We ran HSE06 + one-dimensional multiphonon theory on Ni on Si's site in Si2N2O (Cmc21) (net spin 4 μB at charge 0 and 3 μB at charge -1) (remark: the spin is unsure; from an extrapolated curve; near or past the s-wave limit, so it only shows fast capture; such values missed their lab check badly, and real capture can be far faster) and found that its direct multiphonon capture cross-section at 300 K (hole capture at charge -1) is 4.1e-14 cm², its direct multiphonon capture cross-section at 150 K (hole capture at charge -1) is 7.6e-14 cm², its direct multiphonon capture cross-section at 450 K (hole capture at charge -1) is 3.1e-14 cm², its direct multiphonon capture coefficient at 300 K (hole capture at charge -1) is 3.2e-07 cm³/s and its activation energy of the capture cross-section near 300 K (hole capture at charge -1) is -0.02 eV.
When the non-polar Pbcn phase of HfO$_{2}$ with 12.5% of the cations replaced by Pr and 3.12% of the O sites vacant for charge compensation (stress-free, one quasi-random Hf28Pr4O62 cell) is calculated with HSE06 on r2SCAN+rVV10 geometries (remark: not checked against measurements; 4f levels left out), the calculated band gap (counting any defect levels) is 5.19 eV.
We ran BEEF-vdW on rev-vdW-DF2 geometries on an ordered monolayer of the sulfonic acid C4H10O3S (R-SO3H → RSO3* + ½ H2, R = butyl) on bare Ta(110) substrate (remark: this kind of calculation missed its lab check) and found that its packing density with the lowest energy per molecule (out of 3.72, 4.35 and 5.21) is 4.35 molecules/nm².
We ran PBEsol ΔSCF on r2SCAN+rVV10 geometries on an F atom (bonded to Pt of the surface; one of 2 alike) of reacted F2 (split into 2 × F (on Pt)) on bare Pt(111) (coverage 0.94 per nm²) (remark: not checked against measurements; other products may be lower) and found that its core-level F 1s binding-energy shift (relative to F bonded to F in gaseous F2, after adding the adsorbate-free surface's work function) is -9.57 eV.
We ran HISS + one-dimensional multiphonon theory with HSE06 coupling on B on Si's site next to C on N's site in beta-Si3N4 (P63/m) (on the N site with 3 Si neighbours at a mean 1.74 Å, net spin 1 μB at charge -1 and 0 μB at charge -2, in a metastable form at charge -1) (remark: the pair isn't bound at some charges; from an extrapolated curve; other routes probably dominate; such values missed their lab check badly, and real capture can be far faster) and found that its direct multiphonon capture cross-section at 300 K (hole capture at charge -2) is 1e-24 cm².
We ran r2SCAN+rVV10 on the reaction Si-H + HBr → Si-Br + H2 of one molecule with one Si-H bond in non-crystalline SiCN hydrogenated to 21 at.% H (cell formula Si$_{46}$N$_{32}$C$_{26}$H$_{28}$) (at one 1.49 Å bond picked for a low transition state, with the attacked Si bonded to H at 1.49, N at 1.77, C at 2.01 and C at 2.08 Å, and the leaving H to 1 Si) (remark: the glass is a bond-switching model; this glass's gap and easiest reactions may be those of defects) and found that its calculated gap of the cell at Γ (before the molecule comes) is 1.75 eV.
We ran rev-vdW-DF2 on SiH2Cl adsorbed on Si-terminated IrSi(011) (axes b < a < c) precovered with 5.1 F per nm² (1.57 nm² cell) (remark: this method missed its lab check on clean surfaces) and found that its formation energy (against SiH4(g), HCl(g) and H2(g)) is -2.01 eV and its change in adsorption energy from the clean surface (positive if weaker) is 0.42 eV.
We ran HSE06 on r2SCAN geometries on an O atom (bonded to 2 Ga and 1 Zn; 3.81 Å from the defect) at interstitial H (charge -1; as a hydroxyl; nearest metals Zn at 2.6 Å, Zn at 2.7 Å, Ga at 2.7 Å, In at 2.8 Å and Ga at 2.9 Å) in amorphous In-Ga-Zn oxide (In:Ga:Zn = 1:3:2) (remark: such values missed their lab check; a learned potential made the glass; metals trap two of the electrons, and in HSE06 such forms are almost never as stable as charge +1; the sign means little, as η is near 1) and found that its quadrupole coupling C_Q of ¹⁷O is 5.41 MHz.